| compound | case | theory | remark | result |
|---|---|---|---|---|
| 4H-SiC | Ge(Si)-V(C) pair, 4H polytype, charge -2, on the C site with 4 Si at 1.89 Å and the Si site with 4 C at 1.89 to 1.90 Å, atom: C with 3 Si at 1.86 to 1.88 Å and 1 Ge at 2.04 Å, 2.0 Å from the defect | r2SCAN | - | QTAIM atomic charge of C in the ground state -2.47 e; Bader charge difference Δq of C (defective minus pristine crystal) 0.30 e |
| uncovered (110) face of molybdenum | C atom (bonded to 3 H and Si; one of 3 alike) of intact adsorbed SiMe3F, surface coverage 0.89 nm⁻² | r²SCAN on r²SCAN+rVV10 geometries | at best metastable, as a reacted form is lower | Q_Bader of C (ground state) -0.78 e; range (max − min) of C 1s shifts over like atoms in the initial-state approximation 0.06 eV |
| clean (100)-oriented TiN surface | C atom (bonded to 3 H and N; one of 4 alike) of intact adsorbed Hf(NEtMe)4, surface coverage 0.56 nm⁻² | r²SCAN on r²SCAN+rVV10 geometries | - | Q_Bader of C (ground state) 0.26 e; range (max − min) of C 1s shifts over like atoms in the initial-state approximation 0.60 eV |